r²SCAN run on HgCu3Rb2F12 in C2/m finished: absolute local spin moment on Cu including SOC = 1.04 μ_B, total spin magnetic moment with spin-orbit coupling = 1.50 μB per formula unit
r²SCAN run on NbTaC in C2/m finished: G-modulus = 132 GPa, elastic modulus = 337 GPa, Poisson's coefficient ν = 0.28, calculated density = 11.3 g/cm³, K = 253 GPa, universal elastic anisotropy index = 0.69
r²SCAN run on Ca4AsPO in I4mm finished: effective hole mass parallel to the ab plane = 0.91 m0, hole mass parallel to the c-axis = 0.74 m0
r²SCAN run on Zn3Cu2Ca in P6/mmm finished: bulk modulus = 85 GPa
r²SCAN run on Ga4CuPt3Y2 in P-4m2 finished: G-modulus = 24.9 GPa, elastic modulus = 70.2 GPa, Poisson's coefficient ν = 0.41, calculated density = 10.1 g/cm³, K = 129 GPa, universal elastic anisotropy index = 1.2
r²SCAN+rVV10 run on C22H30O6S2 in P-1 finished: occupation n_3p per S atom = 1.7, normalized first moment of the occupied S 3p projected density of states about the VBM = -7.36 eV
r²SCAN run on AlAu6AgSr2 in C2/m finished: V/N = 23.6 Å3/atom
r²SCAN run on Ru2VTi in Fm-3m finished: average Bader volume of Ti = 8.8 Å³, average Bader volume of V = 9.7 Å³, average Bader volume of Ru = 18.5 Å³
r²SCAN+rVV10 run on SnRbCsSe3 in C2/m finished: Rb NQCC (absolute value) = 5.12 MHz, highest nuclear quadrupole resonance frequency of rubidium = 2.85 MHz, V_zz at the Sn nucleus = -12.9 ×10²¹ V/m², quadrupole asymmetry parameter for tin = 0.82
r²SCAN run on Zn3La3Ge2SbO14 in P321 finished: bulk modulus = 118 GPa
r²SCAN+rVV10 run on CrTl3Sb2Se6 in C2/m finished: mean Bader charge on thallium atoms = 0.53 e, mean Bader charge on chromium atoms = 1.27 e, mean Bader charge on antimony atoms = 1.03 e, mean Bader charge on selenium atoms = -0.82 e
r²SCAN run on AuPdNb6 in Cmmm finished: N_4d(E_F) of Nb in states/(eV·Nb atom) = 0.93, N_4d(E_F) of Pd in states/(eV·Pd atom) = 0.50, N_5d(E_F) of Au in states/(eV·Au atom) = 0.20
r²SCAN run on ZrScP in P-62m finished: Zr NQCC (absolute value) = 7.91 MHz, highest nuclear quadrupole resonance frequency of zirconium = 2.28 MHz
r²SCAN+U run on Mn2BiO6 in P-31m finished: V/N = 11.1 Å3/atom
r²SCAN run on Zr12AgZn3 in P4/mmm finished: reflectivity at 450 nm = 55 %, reflectivity at 550 nm = 63 %, reflectivity at 633 nm = 64 %, reflectivity at 650 nm = 63 %
r²SCAN+rVV10 run on AcCaAsTe in R3m finished: d_NN(Ca–As) = 3.08 Å, d_NN(Ac–As) = 3.10 Å, d_NN(Ca–Te) = 3.23 Å